Calculated properties

## Ta2NbHfO8 (Pmmm, No. 47)
SevenNet-0 (machine-learned potential) results
θ_D from the mean sound velocity: 376.6 K

## Mn2FeSn (F-43m, No. 216)
DFT-PBEsol results
remark: doubtful
θ_D from the mean sound velocity: 425.8 K

## Y4HfC4N (I4/m, No. 87)
PET-OMat-S (machine-learned potential) results
θ_D from the mean sound velocity: 478.0 K

## Ti4Ag7Au (I4mm, No. 107)
PET-OMat-S (machine-learned potential) results
θ_D from the mean sound velocity: 232.4 K

## Hf3Ti3Mo2N8 (P2/m, No. 10)
PET-OMat-S (machine-learned potential) results
θ_D from the mean sound velocity: 522.2 K

## NbMo2Al8 (C2/m)
DFT-PBEsol results
θ_D from the mean sound velocity: 586.8 K

## InGaPAs (P2221, No. 17)
hybrid DFT (HSE06) results
θ_D from the mean sound velocity: 326.4 K

## La3AlS6 (R3)
DFT-PBEsol results
θ_D from the mean sound velocity: 249.5 K

## MgZn7SeTe7 (Pmm2, No. 25)
hybrid DFT (HSE06) results
θ_D from the mean sound velocity: 227.1 K

## ScHfAg (Pnma, No. 62)
DFT-PBEsol results
θ_D from the mean sound velocity: 242.0 K

## KYSiSe4 (P21, No. 4)
MACE-MPA-0 (machine-learned potential) results
θ_D from the mean sound velocity: 192.6 K

## Pd2Au5Ag2 (C2/m, No. 12)
DFT-PBEsol results
θ_D from the mean sound velocity: 209.0 K

## FePt3Au2 (C2/m, No. 12)
SevenNet-l3i5 (machine-learned potential) results
θ_D from the mean sound velocity: 213.1 K

## CdZn5Se4TeS (P3, No. 143)
DFT (r2SCAN) results
θ_D from the mean sound velocity: 260.1 K

## Ti2Pt2InBi (I-42d, No. 122)
DFT-PBEsol results
θ_D from the mean sound velocity: 255.7 K

## K2Fe2AlGaH12 (C2)
SevenNet-l3i5+D3(BJ) (machine-learned potential) results
remark: doubtful: it relaxed to a cell whose proportions differ from the given one's by over 8%
θ_D from the mean sound velocity: 385.2 K

## Au2ZnAl2 (Pmmn, No. 59)
DFT-PBEsol results
θ_D from the mean sound velocity: 242.7 K

## L12 Co3Pd
DFT-PBEsol results
θ_D from the mean sound velocity: 481.3 K

## KRb4AuO2Te (P4/mmm, No. 123)
DFT-PBEsol results
θ_D from the mean sound velocity: 163.6 K

## InAsO4 (I41/amd, No. 141)
DFT-PBEsol results
θ_D from the mean sound velocity: 450.0 K

## AgSbS2 (Pnma, No. 62)
PET-MAD-S 1.6 (machine-learned potential) results
θ_D from the mean sound velocity: 167.8 K

## MgCd3Te2Se2 (Cmm2, No. 35)
hybrid DFT (HSE06) results
θ_D from the mean sound velocity: 184.2 K

## Hf2In (P21/m)
DFT (r2SCAN) results
θ_D from the mean sound velocity: 250.6 K

## CsRbAg6Te3S (Cm, No. 8)
DFT-PBEsol results
θ_D from the mean sound velocity: 120.9 K

## SnGe2SiSe7S (P1, No. 1)
hybrid DFT (HSE06) results
θ_D from the mean sound velocity: 182.2 K

## Cs2PtIClBr2 (Pm)
hybrid DFT (HSE06) results
θ_D from the mean sound velocity: 101.0 K

## Ti2RhS4 (C2/m, No. 12)
DFT-PBEsol results
θ_D from the mean sound velocity: 482.7 K

## Zr2Au2AlGa (P-4m2, No. 115)
MACE-MPA-0 (machine-learned potential) results
θ_D from the mean sound velocity: 256.6 K

## Pt4Zn2InGa (Amm2)
PET-OMAD-S (machine-learned potential) results
θ_D from the mean sound velocity: 249.2 K

## MoRh2Cu (I4/mmm, No. 139)
DFT-PBEsol results
θ_D from the mean sound velocity: 437.1 K

## Ca3PbGe2O8 (C2, No. 5)
PBEsol0 results
θ_D from the mean sound velocity: 370.9 K

## Ti3AlO (Cmcm, No. 63)
DFT-PBEsol results
θ_D from the mean sound velocity: 602.0 K